First-principles data

| Crystal | System | Method | Remark | Result |
|---|---|---|---|---|
| step in which adsorbed BH₃ and adsorbed Br react to give adsorbed BH₂ and adsorbed HBr on Mo(111) | - | rev-vdW-DF2 | not checked against measurements | surface reaction energy ΔE, each adsorbate in its own cell 2.25 eV |
| reaction Ru(hfac)* + H* → Ru* + Hhfac* on Ru(0001) | Hhfac: hexafluoroacetylacetone (enol), hfac: hexafluoroacetylacetonate | RPBE//rev-vdW-DF2 | this method puts whole depositions too far uphill | surface reaction energy ΔE, each adsorbate in its own cell 0.18 eV |
| methylated amorphous SiO₂ as a model for SiOCH, with 2.8 Si–CH₃ nm⁻² and 1.4 OH nm⁻² | reaction nPrCOOH → C4H7O2* + H* (by O-H scission, opening one of the surface's Si-O bonds; nPrCOOH = butanoic acid), A = 1.45 nm² per cell | HSE06-D3(BJ)//r2SCAN+rVV10 | not checked against measurements; one patch of a glass that a learned potential made; the slab may have a lower form | reaction energy to the adsorbed products, relative to the separated reactants -0.05 eV |